AuBeAs (space group #186); r2SCAN meta-GGA; volume 17.2 Å³/atom
LiSnAs (space group #166); LAK (remark: doubtful: it includes the strain energy of another functional's geometry); formation energy -0.32 eV/atom
Pb2Si (space group #156); r2SCAN meta-GGA; density of states within about 0.2 eV of the Fermi level 0.188 states/eV per atom
POF (space group Pna21); HSE06+D3(BJ); lowest optical phonon at the zone centre (negative if imaginary) 16.69 cm⁻¹
ZnCdGeSiAs4 (space group #82); HSE06 hybrid DFT; volume 23.4 Å³/atom
Zr4C2SbP (space group P-6m2); DFT (PBEsol); phonon-limited resistivity at 300 K 72.7 μΩ cm
WSn (space group #191), on the lattice of VSn; r2SCAN meta-GGA; calculated band gap 0.00 eV
In3GaSe2S2 (space group R3m), +1.5% uniaxial strain along [11-20]; HSE06+D3(BJ); volume 25.7 Å³/atom
Sc2SeTe (space group #166); r2SCAN meta-GGA; volume 22.9 Å³/atom
Zn3SeTe2 (space group #186); r2SCAN meta-GGA; mean electron effective mass 0.14 m_e
In2HfBr2I4 (space group #12); LAK; calculated smallest direct gap 2.501 eV
In3Ga3P5As (space group P3m1); r2SCAN meta-GGA; volume 23.4 Å³/atom
Zr2GeN (space group #194); MS-PBEl; density of states within about 0.2 eV of the Fermi level 0.396 states/eV per atom
CuReO4 (space group I-4); HSE06 hybrid DFT; calculated smallest direct gap 3.136 eV
AuSiAs (space group R3m); DFT (PBEsol); mean electron effective mass 0.15 m_e
LiIO3 (space group #31); DSH; onset of strong absorption (10 per μm) 5.683 eV; reflectance at 589 nm 9.487 %; refractive index at 589 nm 1.890; extinction coefficient at 589 nm 0.000; refractive index at 193 nm 2.539; extinction coefficient at 193 nm 0.636; vs experiment: LiIO3 (hexagonal, P63): refractive index 1.883 (at 633 nm)
Pb2Zn2SeSTe2 (space group #6); PET-MAD-S 1.6 (machine-learned potential); formation energy -0.59 eV/atom
Ga5P2AsBi2 (space group #5); r²SCAN+SOC; volume 24.8 Å³/atom
ZrNbV4 (space group #216), -1% uniaxial strain along [111]; DFT (PBEsol); lowest optical phonon at the zone centre (negative if imaginary) 172.1 cm⁻¹
Mn2FeSi (space group #216); OFR2 (remark: not the ground state; doubtful); net magnetic moment 0.50 μB/atom
In4GaP4Sb (space group #44); r²SCAN+SOC; formation energy -0.32 eV/atom
TlMgYCl6 (space group #149); vdW-DF2; formation energy -2.20 eV/atom
MnPd (space group #65); DFT-LDA (remark: not the ground state); density of states within about 0.2 eV of the Fermi level 0.582 states/eV per atom; spin polarisation near the Fermi level -25.96 %; largest spin moment on one atom 3.639 μB; vs experiment: MnPd (P4/mmm): ordered moment 4.4 μB (for Mn, neutron diffraction)
YNaSTe (space group #65); HSE06 hybrid DFT; volume 26.3 Å³/atom